With r2SCAN+D4, we obtain for monoclinic Ge5Sb2Te5 (Cm, No. 8) a ΔE_f of 0.01 eV/atom.
With PBE, we obtain for hexagonal Zn3Nb2Zr3 (P63/mcm, No. 193) a magnetization M of 0.00 μB/atom.